zinc-blende Ge0.5Si0.5, W substitutional on Ge, ordered host, defect in charge state -2, excluding free-carrier scattering / r2SCAN + T-matrix and Boltzmann transport (remark: this method missed its lab check on dopants that give free carriers; the real, disordered material conducts heat much less well) / κ_lat(300 K) at a defect concentration of 1×10¹⁷ cm⁻³: 127 W m-1 K-1 / lattice thermal conductivity κL (300 K, 1e18 defects/cm³): 121 W m-1 K-1 / phonon contribution to the thermal conductivity at 300 K with 1 × 10¹⁹ defects per cm³: 90.5 W m-1 K-1 / phonon thermal conductivity at 300 K and a defect density of 1 × 10²⁰ cm⁻³: 42.3 W m-1 K-1 / κL at 300 K with 1 × 10²¹ defects/cm³: 14.3 W m-1 K-1
amorphous In-Ga-Zn oxide (In:Ga:Zn = 1:3:6), O atom (bonded to 1 In, 1 Ga and 2 Zn; 2.64 Å from the defect) at an O vacancy holding two H (charge 0; as two H on metals; the missing O was bonded to 3 In and 1 Zn; nearest metals Zn at 2.3 Å, In at 2.3 Å, In at 2.4 Å, In at 2.5 Å and In at 3.0 Å) / HSE06 on r2SCAN geometries (remark: such values missed their lab check; a learned potential made the glass) / ¹⁷O NMR quadrupolar coupling parameter C_Q: -1.34 MHz